Computed values

| formula | symmetry | system | functional | indium-115 quadrupole coupling constant eQV_zz/h [MHz] | asymmetry parameter η | Voronoi spin population of the atom [electrons] | l = 0 projected spin population in the atom's PAW sphere [electrons] | l = 1 component of the spin population in the atom's PAW sphere [electrons] | atomic d spin population ρ$_{d}$ (PAW sphere) [electrons] |
|---|---|---|---|---|---|---|---|---|---|
| bixbyite In2O3 | Ia-3 | Br on O's site, charge +2, spin 1/2, about C1 symmetry, nucleus: In with 6 O at 2.13 to 2.28 Å, 2.28 Å from the atom with the most spin | DFT-HSE06 | 179 | 0.27 | -0.005 | -0.002 | -0.004 | -0.001 |